Calculations on orthorhombic Ta5MnRu6 [No. 71] with DFT-r2SCAN yield a sizes of spin moments (with spin-orbit coupling, Mn) of 3.99 μB, a sizes of spin moments (with spin-orbit coupling, Ru) of 0.36 μB and a net spin moment (with spin-orbit coupling) of 5.89 μB per formula unit. Calculations on trigonal TlCrTeO6 [No. 163] with DFT-r2SCAN yield a sizes of spin moments (with spin-orbit coupling, Cr) of 2.35 μB. Calculations on Sn6As2TeS3 [C2/m] with r²SCAN+rVV10 yield an interband ε2 (3 eV) of 21 and an interband ε2 (5 eV) of 5.6. Calculations on monoclinic InGaF4 [No. 12] with r²SCAN shifted to the HSE06 gap yield a refractive index at 589 nm (perpendicular to the ab plane) of 1.78, a refractive index at 589 nm (along a) of 1.85 and a refractive index at 589 nm (along b) of 1.98. With DFT-r2SCAN, we obtain for cubic CaAg5 [No. 216] a mean Bader basin volume (Ca) of 14.1 Å³ and a mean Bader basin volume (Ag) of 21.1 Å³. With r²SCAN+rVV10, we obtain for tetragonal Y5Bi4S [No. 87] a plasma frequency of 2.97 eV, a rms Fermi velocity of 6.48 ×10⁵ m/s, a resistivity times mean free path of 36.6 ×10⁻¹⁶ Ω m², a lowest plasma frequency of 2.91 eV, a highest plasma frequency of 3.08 eV and a resistivity times mean free path along best axis of 34.3 ×10⁻¹⁶ Ω m². Calculations on orthorhombic Ba2ZnS3 [No. 62] with r²SCAN+rVV10 yield a gap slope with pressure of -30.8 meV/GPa, a calculated gap slope with log volume of 1.53 eV, a calculated least direct gap slope with log volume of 1.53 eV and a hydrostatic bulk modulus of 49.7 GPa. With DFT-r2SCAN, we obtain for MnAu3 [I4/mmm] a largest spin moment within a sphere of 4.34 μB. Calculations on rhombohedral CaZnPBr [No. 166] with r²SCAN+rVV10 yield an electron effective mass of 0.30 electron masses. Calculations on Fe4Ir2InSi [P-4m2] with DFT-r2SCAN yield a wavelength (dip in reflectance) of 460 nm and a reflectance (dip in reflectance) of 47 %. With DFT-r2SCAN, we obtain for tetragonal Ba2Pd4CuSb3 [No. 115] an electrons per atom (filled shells, Sb 5s) of 1.7, a band centre from the Fermi level (filled shells, Sb 5s) of -9.59 eV, an electrons per atom (filled shells, Sb 5p) of 3.8 and a band centre from the Fermi level (filled shells, Sb 5p) of -2.98 eV. Calculations on rhombohedral Na3MgIn3Cl8 [No. 166] with r²SCAN+rVV10 yield an electron density of states mass of 0.63 m_e, an effective density of conduction states at 300 K of 1.2e+19 per cm³, a distance to the next conduction band of 0.53 eV, a hole mass of 1.3 m_e, a hole density of states mass of 2.5 m_e and an effective density of valence states at 300 K of 1e+20 per cm³.